DFT results

rev-vdW-DF2 gives the reaction Rh(cod)* + O* → Rh(cyclo[CH2CH2CHCHCH2CHCHCH])* + OH* on Rh(211) (cod: 1,5-cyclooctadiene) (remark: this method missed its lab check) an activation energy relative to the separately adsorbed reactants of 1.10 eV.

CCSD(T)//ωB97X-D3(BJ) predicts that the gas-phase bond fission of SnH2F yielding SnH2 + F (remark: not checked against measurements) has a ΔE_diss(0 K) of 3.85 eV.

ωB97M-V/SMD//B3LYP-D4 with 12 explicit outer waters gives [Ni(P2O7)(H2O)4]²⁻ in aqueous solution (octahedral, triplet, ligand bound by 2 phosphoryl O; ligand, in any protonation state: pyrophosphate) a total IAO charge on the outer water molecules of -0.62 e.

transition-state theory on r2SCAN+rVV10 gives the reaction Ru(EtCp)2 → C14H17Ru* + H* (by C-H scission, on the surface's metal atoms; Ru(EtCp)2 = bis(ethylcyclopentadienyl)ruthenium) at a full inhibitor layer of dichlorodimethylsilane (bound by SiMe2Cl2 → SiC2H6Cl* + Cl*; 1.7 per nm²), less one molecule per cell, on clean (100)-oriented TiN surface (1.78 nm² slab cell, gas phase at 10 Pa) (remark: not checked against measurements; from a constrained structure, not a true saddle; its electronic state is in doubt; other bonds change too; with estimated vibrations) an Arrhenius activation energy for reaction from the adsorbed state (250 °C) of 0.94 eV, a log₁₀ of the Arrhenius prefactor for the surface reaction starting from the adsorbed state, in s⁻¹, at 250 °C of 13.5, a common logarithm of the forward reaction rate coefficient (per second, from the adsorbed state) at 250 °C of 4.4, a log10 of the backward rate constant (s⁻¹) at 250 °C of 13.0 and a base-10 logarithm of the reactive sticking coefficient, 250 °C of -1.7.

LAK + Landauer transport predicts that P at the Σ5 (210)[001] symmetric tilt grain boundary in fcc Cu (substitutional (Cu replaced), solute loading 7.0 atoms per nm²) (remark: the same calculation in r2SCAN missed its lab check on pure metals' clean boundaries; the solute changed the boundary's structure; may not be converged) has a ΔRA relative to the clean boundary of 0.753 fΩ m², a resistance-area product of 0.898 fΩ m², a mean electron reflection probability of 50.9 % and a specific Landauer conductance (per unit area) of 0.5669 ×10¹⁵ S/m².

r2SCAN+rVV10//rev-vdW-DF2 predicts that AlH(CH3)2* dissociation into AlH(CH3)* and CH3* on the Al/Rh-terminated RhAl(110) surface (remark: the same calculation in rev-vdW-DF2 missed its lab check; a bond is so stretched that an adsorbate may be little more than its pieces; only an estimate, as no saddle converged) has a reaction barrier measured from the adsorbed reactant of 0.14 eV.

LDA predicts that the polar Pca2₁ phase of ZrO2 with 3.12 cat.% Sn (fully relaxed (zero stress), one Zr31SnO64 SQS realization, single ferroelectric domain, Voigt axes 1 ∥ long lattice vector and 3 ∥ P counted from fluorite) (remark: not checked against measurements) has a C44 of 87 GPa, a C55 of 91 GPa and a C66 of 130 GPa.

r2SCAN+rVV10 predicts that Hf(NEt2)4 adsorbed on amorphous SiO2 with 4.1 F per nm² (molecular adsorption, coverage 0.69 nm⁻²) (remark: one small patch, and a learned potential made the glass; the surface is metastable, as it has a lower form) has a distortion energy of the surface on adsorption of 2.76 eV, a deformation energy of the adsorbate of 1.15 eV, an E_int between the deformed adsorbate and surface of -5.19 eV and a nonlocal dispersion component of E_ads of -0.92 eV.

PBEsol ΔSCF on HSE06 geometries gives a Zr atom (bonded to 8 O at 2.09 to 2.48 Å; 2.2 Å into the amorphous ZrO2 from the SiO2/ZrO2 interface nearest the channel's upper face) in a stack of ZrO2/SiO2 (IL)/Si(001) (remark: atoms' shifts narrowly missed their lab check; one small model of the interface; a final state kept from drawing electrons into an empty level) a Zr 3d binding energy shift relative to the average inside the amorphous ZrO2 of 0.32 eV, an initial-state Zr 3d CLS (vs. a-ZrO2 interior average) of 0.32 eV and a Zr 3d binding-energy shift due to final-state effects (reference: average line inside the amorphous ZrO2 film) of 0.00 eV.

ωB97M-V without VV10//ωB97X-D3(BJ) predicts that gaseous SiH2(NEtMe) (name: (ethylmethylamido)dihydridosilicon) (remark: not checked against measurements) has an α_iso (static, electronic) of 12.4 Å3.

harmonic transition-state theory on RPBE//rev-vdW-DF2 gives the elementary step Al(C2H5)3* + IrCl(CO)3* → Al(C2H5)3Cl* + Ir(CO)3* on Al/Ir-terminated IrAl(110) (remark: a bond is so stretched that an adsorbate may be little more than its pieces; the barrier may be far too high, as the path may not begin at the reactant's lowest pose; no saddle was found on the path) a log10 of the forward reaction rate per site in s⁻¹ at unit coverages and 200 °C of 5.1, a log10 of the forward reaction rate per site in s⁻¹ at unit coverages and 300 °C of 6.4, a log10 of the forward reaction rate per site in s⁻¹ at unit coverages and 400 °C of 7.4 and a log10 kb (s⁻¹ per site, unit coverages) at 300 °C of 4.9.

HSE predicts that N at an interstitial site (N_i) in monoclinic zirconium(IV) oxide has a shortest N–O bond length, q = +3 of 1.24 Å, a shortest N–O bond length, q = +2 of 1.35 Å, a shortest N–O bond length, q = +1 of 1.43 Å and a shortest N–O bond length, q = -1 of 1.47 Å.

HSE gives a near-interface Si_C defect in SiO2/4H-SiC(11-20) (in 4H-SiC, 2.0 Å from interface 2, site coordinated by 4 Si) (remark: one site in one model; this method missed its lab check) an effective correlation energy U_eff at charge state 0 of 2.71 eV.

RPBE//rev-vdW-DF2 predicts that H atom transfer from adsorbed CH3 to the Si-terminated Mo3Si(110) surface, leaving CH2* (remark: not checked against measurements) has a reaction energy with each species adsorbed separately of 0.88 eV.

optB88-vdW//rev-vdW-DF2 predicts that the reaction cyclo[CH2CH2CH2CH2CH2CH2]* → cyclo[CH2CH2CH2CH2CH2CH]* + H* on Al-terminated γ-TiAl(110) (remark: not checked against measurements) has a reaction energy with each species adsorbed separately of 0.23 eV.

ωB97X-D3(BJ) predicts that gaseous SCl2 (name: sulfur dichloride) has a S–Cl interatomic distance (central atom to ligand) of 2.007 Å and an angle between two S–Cl bonds of 103 degrees.

B3LYP-D4/C-PCM gives the aqueous oxidation of the Si-H bond of Si(SiH3)(NH2)(OH)-H (a cluster model of silicon with nitrogen) by HO2⁻ (3 more waters included explicitly, 1 mol dm⁻³ etchant, oxidation proceeds stepwise) (remark: this method missed its lab check; probably overstates the barrier, as another protonated group would leave first) a Gibbs free energy rise ΔG (25 °C, between the two barrier-defining points of ωB97M-V) of 41.4 kJ mol⁻¹.

r2SCAN + T-matrix and Boltzmann transport predicts that substitutional Er on the In site in zinc-blende indium phosphide (neutral defects at 1e20 cm⁻³) (remark: this method missed its lab check) has a decrease in the lattice contribution to the thermal conductivity at 300 K of 60 % and an increase in inverse thermal conductivity at 300 K of 23 m K/kW.

r²SCAN predicts that polar orthorhombic (Pca21) Hf0.5Zr0.5O2 with Ge on 6.25% of the cation sites ((001) film at -2% biaxial strain, one quasi-random Hf15Zr15Ge2O64 cell, uniform polarization reversal with the polar and spacer layers swapping roles) (remark: the same calculation in r2SCAN+rVV10 missed its lab check; real films switch at far lower fields) has a theoretical intrinsic coercivity from the steepest slope of the polarization-reversal path, forward of 11.1 MV/cm and an intrinsic coercive field from the maximum slope of the switching path, backward of 10.8 MV/cm.

a collision-limit estimate on r2SCAN-D4//PBE0-D3(BJ) predicts that the gas-phase reaction PdMe2(tmeda) → PdMe(tmeda) + Me (tmeda: tetramethylethylenediamine) (remark: not checked against measurements) has a log10 of the upper-bound first-order rate constant (s⁻¹) in the high-pressure limit at 200 °C of -8.3, a log10 of the upper-bound first-order rate constant (s⁻¹) in the high-pressure limit at 300 °C of -3.4 and a log10 of the upper-bound first-order rate constant (s⁻¹) in the high-pressure limit at 400 °C of -0.1.

optB88-vdW//rev-vdW-DF2 gives the reaction CH3N(CH)CH2CH2N(CH2)CH3* → CH3N(C)CH2CH2N(CH2)CH3* + H* on Al/Co-terminated CoAl(110) (remark: the same calculation in rev-vdW-DF2 missed its lab check) a reaction barrier measured from the adsorbed reactant of 0.26 eV.

RPBE ΔSCF on r2SCAN+rVV10 geometries gives a surface Ru atom (bonded to 6 Al and 4 Ru, and to N and Ta of the adsorbate; 0.3 Å above the adsorbate-free surface's top heavy atom; one of 2 alike) beside reacted Ta(NMe2)5 (split into C8H24N4Ta (on Al and Ru), C2H5N (on Al and Ru) and H (on Ru)) on bare RuAl(110) (coverage 1.00 per nm²) (remark: its lab check passed, but had no case like this; its calibration, in a metal, may not carry over; other products may be lower) a Ru 3d5/2 core-level binding energy relative to EF (calibrated against one experimental peak) of 279.16 eV.

r2SCAN ΔSCF on r2SCAN+rVV10 geometries predicts that an N atom (bonded to 2 C and Si, and to Zn of the surface) of intact adsorbed SiMe3(NMe2) on InGaZnO4 (amorphous, bare surface) (adsorption density 0.86 nm⁻²) (remark: its lab check passed, but had no case like this; one small patch, and a learned potential made the glass) has an EB(N 1s) (adsorbate-free surface E_vac = 0, calibrated to one experimental line) of 405.34 eV.

LAK on r2SCAN geometries gives an O atom (bonded to 1 In, 1 Ga and 1 Zn; 3.80 Å from the defect) at an O vacancy (charge 0; the missing O was bonded to 2 In, 1 Ga and 1 Zn; nearest metals Zn at 1.8 Å, In at 1.8 Å, Ga at 2.3 Å, In at 2.6 Å and Zn at 3.3 Å) in amorphous 1:3:6 indium-gallium-zinc oxide (remark: such values missed their lab check; a learned potential made the glass; it may ionize in a larger cell) a C_Q(¹⁷O) of 5.67 MHz.